First-principles data

GW (G0W0@r²SCAN) predicts that F substituting for Si (site 2 of 3) in orthorhombic BaSi2 (Pnma) (1 in 16) has a calculated widest band gap in the vicinity of the Fermi level of 0.734 eV and a calculated E_gap (HOMO-LUMO) of 0.734 eV. Experimentally, undoped BaSi2 (Pnma) has a band gap of 1.3 eV.

BEEF-vdW predicts that a neutral Zn vacancy (site 2 of 4) in Cd4Zn4S7Te (Pm) (32-atom cell, from the pure elements) (remark: doubtful: it includes the strain energy of another functional's geometry) has a formation energy of 2.6 eV.

DFT (PBEsol) predicts that PuOCl (P4/nmm) has a total magnetic moment per atom of 1.7 Bohr magnetons per atom.

SCAN predicts that a neutral B vacancy (site 1 of 2) in huntite-type YbAl3B4O12 (40 atoms per supercell) (remark: 4f moments left out) has a total magnetization of the cell of 3 μB and a maximum atom-resolved spin moment of 0.791 μB.